Crystal & Symmetry & Functional & Formation enthalpy [eV atom⁻¹] \\
\hline
monoclinic SrGeSe$_{2}$ & Cc, No. 9 & r2SCAN+rVV10 & -1.28 \\
orthorhombic CrO(PO$_{4}$) & Pnma, No. 62 & HSE06+D3 & -1.95 \\